First-principles data

compound; symmetry; system; method; remark; result
(10-11) NiAs-type IrSb surface; -; Sb termination above Ir; DFT (r2SCAN); -; work function 4.7 eV
MgTi3N4; Cmmm; -; DFT (r2SCAN); -; enthalpy of formation -1.8 eV per atom
Li7TaO6; R3; Mg substituting for Li, 3a site at x = 0, y = 0, z = 0, growth conditions giving the lowest defect formation energy; r²SCAN with HSE06 band edges; further charges may be stable; defect formation energy E^f for a mid-gap Fermi level -0.58 eV
(010) Er2ReB6 surface; Pbam; B termination above ErB; DFT (r2SCAN); -; work function 3.5 eV
(110) MgIn2SnAs4 surface; I-42m; MgSnAs2 termination above In2As2, from the bulk band edges; hybrid DFT (HSE06); -; ionisation energy 5.3 eV
BaMg2P2; P-3m1; K substituting for Ba, under the most favorable growth conditions for the defect; r²SCAN+rVV10 with HSE06 band edges; -; defect formation energy E^f for a mid-gap Fermi level 0.10 eV
YOF; Pnma; N substituting for O, under the most favorable growth conditions for the defect; r²SCAN with HSE06 band edges; -; "E_f(q = +3, EF = E_VBM) -2.91 eV; E_f(q = +2, EF = E_VBM) -1.52 eV; E_f(q = 0, EF = E_VBM) 2.42 eV; E_f(q = -1, EF = E_VBM) 4.80 eV"
polar orthorhombic HfO2; -; B diffusing interstitially, +3 charge state; hybrid DFT (HSE06); this method missed its lab check; migration energy barrier in the [0 0 1] direction 0.68 eV
rutile GeO2; P4_2/mnm; pair made of Al substituting for Ge and Ga substituting for Ge; hybrid DFT (HSE06); -; "complex binding energy for EF = Ev + Eg/2 (energy cost of separating the pair) -0.36 eV; complex binding energy for n-type limit, EF = Ec (energy cost of separating the pair) -0.36 eV; complex binding energy for neutral defects (energy cost of separating the pair) 0.25 eV"
La2W2Si2C; C2/m; (100) surface, ending in half a plane of La over C; DFT (r2SCAN); -; work function 2.3 eV
alpha-Al2O3; -; pair made of F substituting for O and N substituting for O; hybrid DFT (HSE06); -; "complex binding energy for EF = Ev + Eg/2 (energy cost of separating the pair) 0.73 eV; complex binding energy for n-type limit, EF = Ec (energy cost of separating the pair) -0.06 eV; complex binding energy for neutral defects (energy cost of separating the pair) 5.84 eV"
1T-PtS2; -; Mn substituting for Pt; r²SCAN+rVV10 with HSE06 band edges; -; "transition level ε(0/-) measured from the VBM 0.90 eV; transition level ε(0/-) measured down from the CBM 0.33 eV"
C10H11NO8Zn; P21; -; r²SCAN+rVV10; -; "electron affinity of an isolated layer 4.50 eV; monolayer thickness excluding van der Waals radii 12.20 Å; bulk layer spacing d 11.26 Å; minimum interatomic separation between neighbouring layers 1.56 Å"
zinc-blende GaP; F-43m; O on P's site next to interstitial H; DFT (r2SCAN); -; transition level ε(2+/0) measured from the VBM 0.25 eV
(10-10) HoGa2 surface; P6/mmm; half a layer of Ho termination above Ga; DFT (r2SCAN); -; isotropic surface stress f (tensile positive) 0.5 N/m
(152) GaAl4P5 surface; Imm2; GaAl4P5 termination above GaAl4P5, from the bulk band edges; hybrid DFT (HSE06); -; ionisation energy 6.1 eV
(001) Gd5Y11O24 surface; P1; GdO3 termination above Gd2YO3, from the bulk band edges; hybrid DFT (HSE06); -; ionisation energy 5.5 eV
(103) LaMnCoSi2 surface; I-4m2; Mn termination above Si and, on the other side, Co termination above Si; DFT (r2SCAN); -; "mean E_surf 1.32 J m-2; isotropic part of the mean tensile surface stress 0.3 N/m"
(0001) corundum-type Mg4Nb2O9 surface; -; Mg termination above 3 O, from the bulk band edges; DFT (r2SCAN); -; electron affinity 1.6 eV
(001) K3BAs2 surface; C2/c; K termination above As, from the bulk band edges; hybrid DFT (HSE06); -; ionisation energy 2.6 eV
BaSb2F12; P-1; interstitial F; hybrid DFT (HSE06); -; "transition level ε(+/0) measured from the VBM 1.83 eV; transition level ε(+/0) measured down from the CBM 5.55 eV; transition level ε(0/-) measured from the VBM 2.85 eV; transition level ε(0/-) measured down from the CBM 4.53 eV"
(100) Cr3C surface; Pnma; Cr termination above C; DFT (r2SCAN); -; local magnetic moment of the topmost Cr atoms 3.05 Bohr magnetons
(001) ZnInGaO4 surface; Cmcm; half a layer of InO2 termination above ZnGaO2; DFT (r2SCAN); -; change in distance of the outermost In atoms from the slab midplane on relaxation -0.28 Å
wurtzite GaN; P6_3mc; pair made of Cd substituting for Ga and P substituting for N; hybrid DFT (HSE06); Cd_Ga–P_N can rearrange into a lower defect; "complex binding energy for Cd_Ga[0] + P_N[0] ⇌ (Cd_Ga–P_N)[0] (energy cost of separating the pair) 0.63 eV; complex binding energy for Cd_Ga[-] + P_N[0] ⇌ (Cd_Ga–P_N)[-] (energy cost of separating the pair) -0.18 eV"